Computed values

Calculations on YRh₆Si₃P (space group P-6m2, #187) with anisotropic Eliashberg theory in PBEsol yield an anisotropic Eliashberg T_c of 0.0 K.
Calculations on Pb₂InSnTe₄ (space group R-3m, #166) with anisotropic Eliashberg theory in PBEsol yield an anisotropic Eliashberg T_c of 3.0 K.
Calculations on TiBeB (space group P6₃/mmc, #194) with anisotropic Eliashberg theory in PBEsol yield an anisotropic Eliashberg T_c of 0.0 K.
With anisotropic Eliashberg theory in PBEsol, we obtain for LaCu₂ (space group P6/mmm, #191) an anisotropic Eliashberg T_c of 0.2 K.
Calculations on Sc₃Be₂Si₂As (space group R-3m, #166) with anisotropic Eliashberg theory in PBEsol yield an anisotropic Eliashberg T_c of 0.0 K.
With anisotropic Eliashberg theory in PBEsol, we obtain for Zr₄Ga₃Ge (space group Pmm2, #25) an anisotropic Eliashberg T_c of 0.0 K.
Calculations on CaY2SbPo2 (space group P-3m1) with anisotropic Eliashberg theory in PBEsol yield an anisotropic Eliashberg T_c of 0.0 K.
Calculations on MgRu₂Si (space group Fm-3m, #225) with anisotropic Eliashberg theory in PBEsol yield an anisotropic Eliashberg T_c of 0.5 K.
Calculations on BaAu2 (space group P6/mmm) with anisotropic Eliashberg theory in PBEsol yield an anisotropic Eliashberg T_c of 0.0 K.
With anisotropic Eliashberg theory in PBEsol, we obtain for CaAu₂ (space group I4/mmm, #139) an anisotropic Eliashberg T_c of 0.0 K.
With anisotropic Eliashberg theory in PBEsol, we obtain for WH (space group P63/mmc) an anisotropic Eliashberg T_c of 0.6 K.
Calculations on SrRu₂As₂ (space group I4/mmm, #139) with anisotropic Eliashberg theory in PBEsol yield an anisotropic Eliashberg T_c of 0.8 K.
Calculations on YRhP (space group P6₃/mmc, #194) with anisotropic Eliashberg theory in PBEsol yield an anisotropic Eliashberg T_c of 8.0 K.
Calculations on RaPdHg (space group P-62m, #189) with anisotropic Eliashberg theory in PBEsol yield an anisotropic Eliashberg T_c of 0.2 K.
With anisotropic Eliashberg theory in PBEsol, we obtain for Ca₃Pd₄In₄ (space group I-43m, #217) an anisotropic Eliashberg T_c of 0.0 K.
With anisotropic Eliashberg theory in PBEsol, we obtain for La₅AcIn₂ (space group P4/mmm, #123) an anisotropic Eliashberg T_c of 9.7 K.
Calculations on A15 Nb3Sn (space group Pm-3n) with anisotropic Eliashberg theory in PBEsol yield an anisotropic Eliashberg T_c of 21.6 K. As measured, it has a superconducting temperature of 18 K (zero field).
With anisotropic Eliashberg theory in PBEsol, we obtain for half-Heusler LiAuSb an anisotropic Eliashberg T_c of 0.3 K.
With anisotropic Eliashberg theory in PBEsol, we obtain for AuCu3-type ThSn₃ (space group Pm-3m, #221) an anisotropic Eliashberg T_c of 1.6 K. Experiment gives it a superconducting temperature of 3.33 K (L1_2).
With anisotropic Eliashberg theory in PBEsol, we obtain for Lu₂CuSi₃ (space group Imm2, #44) an anisotropic Eliashberg T_c of 0.0 K.
With anisotropic Eliashberg theory in PBEsol, we obtain for BaMo₂P₂ (space group Immm, #71) an anisotropic Eliashberg T_c of 0.0 K.
With anisotropic Eliashberg theory in PBEsol, we obtain for Lu₂RuIn (space group P4/mmm, #123) an anisotropic Eliashberg T_c of 0.0 K.
With anisotropic Eliashberg theory in PBEsol, we obtain for TiSi (space group Cmcm) an anisotropic Eliashberg T_c of 0.0 K.
With anisotropic Eliashberg theory in PBEsol, we obtain for CoPdBe₂ (space group P4/mmm, #123) an anisotropic Eliashberg T_c of 0.0 K.
With anisotropic Eliashberg theory in PBEsol, we obtain for Sr₃Ca (space group Pm-3m, #221) an anisotropic Eliashberg T_c of 0.0 K.
Calculations on ScRhGeH (space group P4/nmm, #129) with anisotropic Eliashberg theory in PBEsol yield an anisotropic Eliashberg T_c of 1.3 K.
With anisotropic Eliashberg theory in PBEsol, we obtain for C15 SrPt₂ an anisotropic Eliashberg T_c of 1.0 K. In the lab, it shows a superconducting temperature of 0.7 K (C15).
With anisotropic Eliashberg theory in PBEsol, we obtain for LaPtSi (space group P-6m2, #187) an anisotropic Eliashberg T_c of 9.5 K. Experiment gives LaPtSi (tI12, I41md) a superconducting temperature of 3.48 K.
With anisotropic Eliashberg theory in PBEsol, we obtain for Ba₂AgGa (space group Amm2, #38) an anisotropic Eliashberg T_c of 2.3 K.
Calculations on indium bismuthide (InBi) (space group P4/nmm, #129) with anisotropic Eliashberg theory in PBEsol yield an anisotropic Eliashberg T_c of 0.1 K.
Calculations on TiNb₂B₂ (space group P4/mbm, #127) with anisotropic Eliashberg theory in PBEsol yield an anisotropic Eliashberg T_c of 0.6 K.
Calculations on CaBeSi (space group P-6m2, #187) with anisotropic Eliashberg theory in PBEsol yield an anisotropic Eliashberg T_c of 1.0 K.